1. C15 Laves phase BaPd2: PBE (remark: without LO-TO splitting) highest optical phonon frequency at Γ 175 1/cm
2. tetragonal WO3 (P4/ncc), at 8 GPa: vdW-DF-C09 (remark: without LO-TO splitting) highest optical phonon frequency at Γ 1089 1/cm
3. L12 NbRu3: MACE-MPA-0 (machine-learned potential) (remark: without LO-TO splitting) highest optical phonon frequency at Γ 158 1/cm
4. Pb2TiSnO6 (P4mm): MACE-MPA-0 (machine-learned potential) (remark: without LO-TO splitting) highest optical phonon frequency at Γ 740 1/cm